Computed values

- amorphous HfF4 model, ligand transfer F* + B(CH3)3 → CH3* + BF(CH3)2, which hands CH3 to a top Hf atom (originally bonded to 6 F), 1.39 nm² surface cell: r²SCAN+rVV10 (remark: one site of one small amorphous model) new carbon–hafnium bond length in the product 2.18 Å
- Cl-terminated m-HfO2(-111) (9.2 Cl nm⁻²), ligand transfer Cl* + Zn(C2H5)2 → C2H5* + ZnCl(C2H5), which hands C2H5 to a top Hf atom (originally bonded to 4 O and 3 Cl), 1.31 nm² surface cell: r²SCAN+rVV10 (remark: a far lower form of the product probably exists; includes the strain of a crowded layer; the product has a lower form) new carbon–hafnium bond length in the product 2.25 Å